First-principles data

| compound | symmetry | case | functional | remark | result |
|---|---|---|---|---|---|
| rhombohedral Cd6ZnS7 | R3, #146 | neutral vacant cadmium site (site 2 of 2), periodic cell with 28 atoms | r2SCAN+rVV10 | doubtful: the moment doesn't fit the electron count, so bands are partly filled on this k-mesh | total spin magnetic moment of the cell 1.25 μB; max. atomic spin moment m_s 0.160 μB |
| monoclinic magnesium titanium trioxide | C2/m, #12 | oxygen-site nitrogen (3-fold site), site fraction 1/18 | DFT-PBEsol | - | total spin magnetic moment of the cell 0.999 μB; max. atomic spin moment m_s 0.494 μB |
| orthorhombic disilicon dinitride oxide | Cmc21, #36 | oxygen-site phosphorus, site fraction 1/6 | DFT-PBE | - | total spin magnetic moment of the cell 1 μB; max. atomic spin moment m_s 0.878 μB |
| AlBNP | P-6m2 | Ti substituting for Al, under +1.5% of biaxial strain in the (0001) plane (on the ordered crystal's own axes), 12.5% Ti | PBE+D3(BJ) | doubtful | total spin magnetic moment of the cell 0.257 μB; max. atomic spin moment m_s 0.013 μB |
| KBa2AsBr2 | Amm2 | Lu substituting for Ba, 1 in 8 | DFT-PBEsol | doubtful: the moment doesn't fit the electron count, so bands are partly filled on this k-mesh | total spin magnetic moment of the cell 0.661 μB; max. atomic spin moment m_s 0.077 μB |
| monoclinic Al3V3C4O4 | Pm, #6 | oxygen-site fluorine (next to 3 V), with 12.5% fluorine | HSEsol | - | total spin magnetic moment of the cell 6.966 μB; max. atomic spin moment m_s 1.382 μB |
| Sc2GaAlN4 | I-4 | neutral Ga vacancy, 32-atom cell | DFT-PBE | doubtful | total spin magnetic moment of the cell 1 μB |
| tetragonal Zr2GeSiO8 | I-4, #82 | zirconium-site vanadium (site 2 of 2), site fraction 1/4 | DFT (LDA) | - | total spin magnetic moment of the cell 1 μB; max. atomic spin moment m_s 0.801 μB |
| monoclinic Ga2Al2NP3 | C2, #5 | nitrogen-site silicon, site fraction 1/4 | PBE+D3(BJ) | doubtful | total spin magnetic moment of the cell 0.106 μB; max. atomic spin moment m_s 0.035 μB |
| orthorhombic In3P2As | Pmm2, #25 | neutral interstitial arsenic, periodic cell with 24 atoms | SCAN | - | total spin magnetic moment of the cell 0.996 μB; max. atomic spin moment m_s 0.239 μB |
| Ge3Si3N8 | Imm2 | neutral Ge vacancy (4-fold site), 28-atom cell | LAK | - | total spin magnetic moment of the cell 0.053 μB; max. atomic spin moment m_s 0.075 μB |
| ReO3-type aluminum trifluoride | - | aluminum-site zinc, with 25% zinc | DFT-PBEsol | - | total spin magnetic moment of the cell 1 μB; max. atomic spin moment m_s 0.146 μB |
| rhombohedral HfSiC2 | R3m, #160 | silicon-site indium, site fraction 1/7 | optB88-vdW | doubtful | total spin magnetic moment of the cell 0.001 μB; max. atomic spin moment m_s 0.000 μB |
| rhombohedral Y2TeO6 | R-3, #148 | neutral vacant yttrium site, periodic cell with 36 atoms | DFT-PBEsol | - | total spin magnetic moment of the cell 3 μB; max. atomic spin moment m_s 0.474 μB |
| Mg2Cd4Se3Te3 | P3m1 | Ga substituting for Cd (site 2 of 4), 1 in 12 | vdW-DF-cx | doubtful: the moment doesn't fit the electron count, so bands are partly filled on this k-mesh | total spin magnetic moment of the cell 0.690 μB; max. atomic spin moment m_s 0.172 μB |
| triclinic silicon(IV) oxide | P1, #1 | silicon-site bismuth (site 3 of 4), with 25% bismuth | rSCAN | - | total spin magnetic moment of the cell 1 μB; max. atomic spin moment m_s 0.200 μB |